DFT results

## GaAsO4 (gallium orthoarsenate) [Cmcm, #63]
r2SCAN + spin-orbit coupling results
hole-band spin splitting: 0.00 meV
linear spin-splitting coefficient for holes: 0.00 eV Å
spin-splitting energy ΔE (CB): 0.00 meV
coefficient α of the linear-in-k spin splitting in the conduction band: 0.00 eV Å

## CrAlGaF6 [C2, #5]
r2SCAN + spin-orbit coupling results
MAE density: 0.50 MJ/m³
magnetic anisotropy energy (MAE): 0.42 meV per magnetic atom
anisotropy field: 3.7 T
magnetic hardness parameter κ: 2.30
theoretical (BH)_max: 24 kJ/m³
spin magnetization μ₀M: 0.35 T

## Ca2NiIr3Sb4 [P-4m2]
r2SCAN results
absolute value of the nuclear quadrupole coupling constant of nickel: 4.23 MHz
position of the highest-frequency peak in the nickel NQR spectrum: 2.12 MHz

## USrLi2F8 [I-4, #82]
r2SCAN+U results
formation energy: -3.81 eV/atom

## Hf3GeO8 [P-43m, #215]
r2SCAN results
r2SCAN band gap without spin-orbit coupling: 4.90 eV

## La2LiHO3 [Immm, #71]
r2SCAN shifted to the HSE06 gap results
long-wavelength refractive index: 2.14
optical dielectric constant: 4.59
refractive index at 589 nm: 2.20
Δn (long-wavelength limit): 0.111
optical anisotropy Δn (589 nm): 0.123
Abbe's number: 29

## ZnAu12Pd3 [P4/mmm, #123]
r2SCAN results
mean atoms-in-molecules (AIM) charge on Pd: 0.08 e
mean atoms-in-molecules (AIM) charge on Au: -0.08 e
mean atoms-in-molecules (AIM) charge on Zn: 0.72 e

## Te2SO4F6 [P212121]
r2SCAN results
shear modulus G: 6.9 GPa
Young's modulus E: 17.7 GPa
Poisson's coefficient ν: 0.29
calculated density: 3.89 g cm⁻³
bulk modulus under hydrostatic loading: 13.2 GPa
universal elastic anisotropy (A_U): 0.37

## DyNaRb2F6 [Fm-3m, #225]
r2SCAN results
remark: 4f levels left out
ΔE_hull: 0.0 meV/atom
calculated density: 4.54 g cm⁻³

## BaCa2P2O8 [R-3, #148]
r2SCAN results
Pugh ratio (K/G): 2.60
longitudinal sound velocity v_L: 5.68 km/s
shear sound velocity: 2.86 km/s
Debye-averaged speed of sound: 3.21 km/s
Debye temperature T_D: 411 K
κ_min: 1.2 W/m-K

## Y6GeSe2S3 [C2/m]
r2SCAN results
Y 4d PDOS at E_F (states/eV/Y atom): 0.59
Ge 4s PDOS at E_F (states/eV/Ge atom): 0.003
Ge 4p PDOS at E_F (states/eV/Ge atom): 0.13
Se 4p PDOS at E_F (states/eV/Se atom): 0.072
S 3p PDOS at E_F (states/eV/S atom): 0.053

## C30H18N6O4S12 [P-1, #2]
r2SCAN+rVV10 shifted to the HSE06 gap results
long-wavelength refractive index: 2.05
optical dielectric constant: 4.22
refractive index at 589 nm: 2.51
Δn (long-wavelength limit): 0.582
optical anisotropy Δn (589 nm): 1.326
E_onset (direct absorption, α = 1/μm): 2.10 eV

## C7H7Cl5Ru [P-1, #2]
r2SCAN+rVV10 results
normalized first moment of the occupied Cl 3p projected density of states about the VBM: -3.14 eV

## monoclinic ferric arsenate [P2_1/c, #14]
r2SCAN+U results
zz component of the Fe electric-field-gradient tensor in its principal axis system: 2.66 ×10²¹ V/m²
asymmetry parameter η of the Fe EFG tensor: 0.73
zz component of the As electric-field-gradient tensor in its principal axis system: 4.89 ×10²¹ V/m²
asymmetry parameter η of the As EFG tensor: 0.54
absolute value of the nuclear quadrupole coupling constant of arsenic: 36.8 MHz
position of the highest-frequency peak in the arsenic NQR spectrum: 19.2 MHz

## ScCeTl2Te4 [P2/m, #10]
r2SCAN+rVV10 results
hole effective mass m_h* at 2° from the (001) normal: 1.3 m₀
effective hole mass along a direction 2° from the a axis: 2.2 m₀
m_h* (∥ b): 2.3 m₀

## Cu2Ir2La3Si4 [Immm, #71]
r2SCAN results
unscreened Drude plasma frequency ħω_p: 3.21 eV
lowest unscreened intraband plasma energy over electric-field directions: 3.04 eV
lowest bulk plasmon energy: 15.09 eV
solar absorptance at zero transmittance: 51 %
daylight transmission at 10 nm thickness: 30 %
hyperbolic window width: 0.00 eV